Calculated properties

PET-OMat-S (machine-learned potential) gives the (110) surface of TaNiGa in I4mm (12.1 Å film) a surface energy of 1.73 J/m².
HSE predicts that TiVO4 in Pmc21 has a largest spin moment on one atom of 0.790 μB.
r²SCAN predicts that a neutral O interstitial in KB2SbO6 in R-3 (40-atom cell) has a largest shift of a host atom of 1.242 Å.
DD-r2SCANH gives Pb substituting for Al (site 3 of 3) in Al4CO4 in Cmc21 (3.12% Pb) a calculated gap between filled and empty levels of 3.304 eV, a net spin moment of the cell of 1 μB and a largest spin moment on one atom of 0.260 μB.